DFT results

| compound | symmetry | system | functional | remark | result |
|---|---|---|---|---|---|
| 180° domain boundary on (112̄0) in wurtzite CdSe | - | (11-20) armchair IDB, ε_xx = ε_yy = +3% with z ∥ c | r2SCAN+rVV10 | this method missed its lab check | excess length normal to the domain wall 11 pm |
| tetragonal (P42/nmc) ZrO2 with Al on 6.25% of the cation sites and compensating vacancies on 1.56% of the O sites, with the dopants filling adjacent cation planes in turn, normal to the polar phase's b axis | - | stress-free, Zr30Al2O63 cell | DFT-HSE06 | not checked against measurements | average high-frequency dielectric constant ε_∞ 4.67 |
| α-quartz SiO₂ | - | Ge_Si–Ge_Si complex, charge -1, spin 1/2, about C1 symmetry, nucleus: O with 2 Ge at 1.72 to 1.92 Å, 1.92 Å from the atom with the most spin | DD-PBE0 on HSE06 geometries | this charge is never the stable one; the sign means little, as η is near 1 | oxygen-17 quadrupole coupling constant (QCC) 6.07 MHz |
| reaction Ni(iPr-amd)* → Ni* + iPr-amd* on Ni-terminated δ-Ni2Si(100) (axes b < a < c) | - | iPr-amd: N,N'-diisopropylacetamidinate | RPBE//rev-vdW-DF2 | this method puts whole depositions too far uphill | ΔE of reaction with adsorbates at infinite separation -0.25 eV |
| gas-phase reaction AlCl2(OiPr) → AlHCl2 + Me2CO | - | - | PBE0-D3(BJ) | not checked against measurements; the saddle lies below the separated products | ΔH‡ (298 K), one step 112.1 kJ mol⁻¹; molar entropy of activation for one step at 298 K and 1 bar -5 J/(mol K) |
| amorphous indium zinc oxide (1:1 In:Zn) with one O replaced by N | - | O site originally coordinated by three Zn (1.92, 1.96, 2.04 Å) and one In (2.21 Å), E_F at the CBM, referenced to ½N₂ and ½O₂ | HSE06 (relaxed in HSE06) | a learned potential made the glass; not checked against measurements, and a related check on crystals missed; one site in one model | E_form, charge state 0 4.69 eV; E_form, charge state -1 4.28 eV |
| tetragonal (P42/nmc) ZrO2 with Ca on 3.12% of the cation sites and compensating vacancies on 1.56% of the O sites | - | clamped to the polar phase's (111) plane at +3% biaxial strain, in its own lowest orientation, one quasi-random Zr31CaO63 cell | DFT-PBEsol | not checked against measurements; the tetragonal cell is distorted, and is tetragonal only on average | shortest pseudocubic lattice parameter 5.130 angstrom; median of the three pseudocubic lattice parameters 5.140 angstrom; max(a_pc, b_pc, c_pc) 5.246 angstrom |
| gaseous TiCpF2 | - | name: (cyclopentadienyl)difluorotitanium | ωB97X-D3(BJ) | - | zero-point energy 2.433 eV |
| bare Cu(111) surface | - | C atom (bonded to H, C and S; one of 2 alike) of intact adsorbed thiophene, surface coverage 1.14 nm⁻² | RPBE ΔSCF on r2SCAN+rVV10 geometries | not checked against measurements | core-level C 1s binding-energy shift (relative to C bonded to H, C and S in gaseous thiophene, after adding the adsorbate-free surface's work function) -1.29 eV |
| interstitial fluorine just below the silicon-terminated (111) surface of C54-phase TiSi₂ | - | axes a < b < c, the most weakly bound atom of an adsorbed layer of 10.3 F atoms/nm² (7 per cell), with the others left on the surface, most stable site up to 2.15 Å deep | RPBE on rescaled rev-vdW-DF2 geometries | the same calculation in rev-vdW-DF2 missed its lab check on pure metals; the clean surface is partly reconstructed; the layer reconstructs the surface, and other reconstructions may be lower | relative energy vs. surface F 4.02 eV |
| gaseous Zn(SH)⁺ | - | singlet, cation of: (sulfanyl)zinc | ωB97X-D3(BJ) | - | Hirshfeld charge on Zn 0.91 e; Hirshfeld charge of the sulfanyl group 0.09 e |
| first intermediate in the aqueous cleavage of the Si-N bond of Si(OH)2-NH in the ring Si(OH)2NH(SiH2NH)3 (a cluster model of silicon nitride) by OH⁻ | - | 3 further explicit waters, etchant at 1 mol/L, associative path; at this point: adduct | ωB97M-V/SMD//B3LYP-D4 | - | Si-N Wiberg bond order (bond to the leaving group) 0.73; IAO partial charge of the central Si 1.76 e; IAO-derived partial atomic charge on the N being displaced -1.18 e |
| gaseous LaH | - | name: lanthanum monohydride | r2SCAN-D4//ωB97X-D3(BJ) | not checked against measurements | adiabatic ionization energy 5.63 eV; electron affinity at the fixed neutral geometry 0.67 eV; adiabatic electron affinity 0.69 eV; negative-ion vertical detachment energy 0.74 eV |
| GaN (P63mc) with Be on 2.78% of the Ga sites (1.2×10²¹ cm⁻³) | - | periodic array of neutral dopants, at the undoped r2SCAN lattice, no spin-orbit coupling | TASK on r2SCAN geometries | not checked against measurements | band velocity at the Fermi surface normalized to the undoped band's (corrected for the dopant array's band folding) 0.98; Bloch character of the unfolded band at the Fermi energy 90 %; site-projected band weight on Be (Fermi surface) 0.6 %; band weight on replaced host atom (undoped, at FS) 0.6 % |
| zinc-blende GaP | F-43m | V on Ga's site, neutral, 2 unpaired electrons | PBEsol (partly with r2SCAN force constants) + T-matrix and Boltzmann transport | the same calculation in r2SCAN missed its lab check; leaves out scattering by the defect's spin or reorientation; from a small supercell, whose images affect the defect strongly | κ_L at room temperature with 1 × 10¹⁷ defects/cm³ 96.8 W/m-K; k_L (300 K, defect conc. 1e18 cm⁻³) 96.0 W/m-K; κ_ph (T = 300 K, n_def = 1 × 10¹⁹ cm⁻³) 88.5 W/m-K; lattice thermal conductivity (LTC) with 1 × 10^20 defects/cm^3 at room temperature 57.1 W/m-K; phonon thermal conductivity at room temperature and a defect density of 1 × 10²¹ cm⁻³ 24.5 W/m-K |
| Al(CH₃)₂F* dissociation to Al(CH₃)₂* + F* at the (110) surface of molybdenum | - | - | optB88-vdW//rev-vdW-DF2 | the same calculation in rev-vdW-DF2 missed its lab check | E_TS − E(gas-phase reactant) -1.19 eV |
| amorphous indium zinc oxide (2:1 In:Zn) with one O replaced by F | - | mean over 6 sites with 3 In around the defect's anion, Fermi level at the conduction band minimum, against ½F2 and ½O2 | DFT-HSE06 | a learned potential made the glass; not checked against measurements; some sites trap no further electrons | E_form, charge state +1 -1.80 eV |
| gas-phase ligand exchange between NbF₅ and BCl₃ to form NbClF₄ and BCl₂F | - | - | ωB97X-D3(BJ) | - | Nb-Cl distance (new bond, first product) 2.25 angstrom; Nb-Cl Mayer BO (bond formed, product 1) 1.12; q_Hirshfeld(Nb) in product 1 1.06 e; r(B–F) for the bond formed in the second product 1.32 angstrom; Mayer bond order between the newly bonded B and F atoms in the second product 1.27; Hirshfeld atomic charge of B in the second reaction product 0.25 e |
| slab model of the tetragonal ZrO₂ (110) surface (P42/nmc, free-standing, 6 cation layers) | - | indexing cell: 3.6 × 3.6 × 5.2 Å, adsorbate: O (as peroxide), coverage per face: 2 O per 26 Å² cell | one-shot HSE06 on r2SCAN+rVV10 orbitals and geometries | not checked against measurements; the k-mesh can miss a band edge | ionisation energy I (mean of top and bottom faces) 7.96 eV; depth of the conduction band minimum below the vacuum level, averaged over both faces 3.27 eV; calculated energy band gap (counting any surface states) 4.68 eV |
| gas-phase reaction InMe2(iBu) → InHMe2 + Me2C=CH2 | - | - | transition-state theory on CCSD(T)//PBE0-D3(BJ) | not checked against measurements | log10 of the HPL rate constant k∞ in s⁻¹ at 200 °C -2.7; log10 of the HPL rate constant k∞ in s⁻¹ at 300 °C 0.0; log10 of the HPL rate constant k∞ in s⁻¹ at 400 °C 1.9 |
| ferroelectric Pca21-phase HfO₂ with uncompensated V_O (1.56% of O sites) | - | Hf₃₂O₆₃ cell, film with (001) orientation at -2% equibiaxial strain | DFT-PBEsol | not checked against measurements | a-axis lattice parameter 5.122 angstrom; b-axis lattice parameter 4.916 angstrom; cell length c 5.103 angstrom |
| alpha-Al2O3 | R-3c | interstitial Na | DFT-HSE06 | a lower state may be missing; a further charge may be stable; this method missed its lab check | upper limit of the stable charge-state range 1 e; lower end of the stable charge-state range 0.00 e |
| amorphous In-Ga oxide (In:Ga = 2:1) | - | In atom (bonded to 6 O; 3.97 Å from the defect) at interstitial H (charge +1; as a hydroxyl; nearest metals Ga at 2.4 Å, In at 2.7 Å, Ga at 2.8 Å, Ga at 3.0 Å and In at 3.2 Å) | LAK on r2SCAN geometries | such values missed their lab check, which had only other elements; a learned potential made the glass | ¹¹⁵In quadrupolar coupling constant C_Q 305 MHz |
| Hf(OEt)4 adsorbed on Ru(0001), with a quarter layer of O in hcp hollows (2×2) | - | undissociated, 0.57 molecules/nm² | rev-vdW-DF2 | not checked against measurements; counts from the monomer, though the vapour can be largely dimers | electronic adsorption energy ΔE_ads, exothermic negative -2.65 eV |
| amorphous gallium-zinc oxide (2:1 Ga:Zn) | - | Ga atom (neighbours O at 1.84, 1.85 and 1.90 Å; H at 1.63 Å; nearest metal Ga at 3.12 Å; 1.63 Å from the defect) at an O vacancy holding one H (charge 0; as H on metal; the missing O was bonded to 3 Ga; nearest metals Ga at 1.6 Å, Ga at 1.9 Å, Ga at 2.1 Å, Ga at 3.6 Å and Ga at 3.6 Å) | HSE06 on r2SCAN geometries | not checked against measurements; a learned potential made the glass; this method's Ga and In couplings were 30 to 70% too small in two measured radicals; the isotropic part lacks core polarization; this form is never the stable one in HSE06 | Ga-69 isotropic HFCC 587 MHz; smallest-magnitude principal value of the ⁶⁹Ga hyperfine tensor 559 MHz; ⁶⁹Ga HFC tensor principal value of intermediate magnitude 561 MHz; largest-magnitude ⁶⁹Ga A-tensor principal component 641 MHz |
| ordered Hf₀.₅Zr₀.₅O₂ | P1̄ | point defect P_O, at the 2i position of the ordered alloy, a site surrounded by 1 Hf, 2 Zr and 1 O atoms at 2.20 Å on average | DFT-HSE06 | a further charge may be stable; not checked against measurements | upper limit of the stable charge-state range 5 e; lower end of the stable charge-state range -1 e |
| Al₃Sc(111)/O-terminated α-quartz SiO₂(0001) coincidence interface with Cl substituted on Al sites | - | solute at its lowest-energy site, one per 0.87 nm², with SiO₂ strained 1.7% and 1.7% to fit a 3:4 surface-cell match at 30° rotation | DFT-r2SCAN | an idealized interface, with no sites tried inside the SiO2; the partner has distorted; a lower structure may exist | closest Cl-Al separation at the solute atom 2.19 angstrom; closest Cl-O separation at the solute atom 2.74 angstrom; chlorine solute atomic volume from Voronoi analysis 22.1 Å^3 |
| one zinc atom on a free-standing graphene sheet with a four-atom vacancy (a carbon atom and its three bonded neighbours removed) | - | - | rev-vdW-DF2 on r2SCAN+rVV10 geometries | the same calculation in r2SCAN+rVV10 missed its lab check; a lower path may be missing | ΔE_TS for atom permeation, referenced to the gas-phase atom 1.21 eV; ΔE_TS for passing through the sheet (ref. adatom on pristine sheet) 1.34 eV |
| the reaction PO* → O* + P* on Co/Si-terminated CoSi(100) | - | - | r2SCAN+rVV10//rev-vdW-DF2 | not checked against measurements; the energy of spin polarization is rev-vdW-DF2's; the slab's lower magnetic state isn't used | ΔE of reaction with adsorbates at infinite separation -0.23 eV |
| reaction NbCp(CO)4* → Nb(cyclo[CCHCHCHCH])(CO)4* + H* on Si-terminated NbSi2(10-12) precovered with 15.6 Nb per nm² | - | slab cell with a surface area of 2.05 nm² | rev-vdW-DF2 | the barrier may be too high, as the path starts above the reactants' lowest state | stretched C-H bond length in the TS geometry (bond breaking) 1.54 angstrom; absolute value of the transition-state imaginary frequency, frozen slab 1019 cm^-1; q_Bader(ads) at the TS -5.50 e; ZPE correction to the forward barrier -0.29 eV |
| bare W(110) surface | - | O atom (in C2H5O; bonded to C, and to W of the surface) of reacted Si(OEt)4 (split into C6H15O3Si (on W) and C2H5O (on W)), surface coverage 0.88 nm⁻² | PBEsol ΔSCF on r2SCAN+rVV10 geometries | its lab check passed, but had no case like this; other products may be lower | O 1s binding energy (referenced to the Fermi level, calibrated to one measured line) 531.25 eV |
| monoclinic (P21/c) Hf0.5Zr0.5O2 with Ge on 25% of the cation sites | - | stress-free, one quasi-random Hf12Zr12Ge8O64 cell | DFT-r2SCAN | not checked against measurements; the monoclinic phase is strongly distorted | average high-frequency dielectric constant ε_∞ 4.60 |